Calculated properties

compound & space group & case & theory & substitution energy [eV] \\
\hline
GaRbFr2F6 & Fm-3m, no. 225 & Al_Ga defect, 1 of 4 replaced & PBEsol & -3.5 \\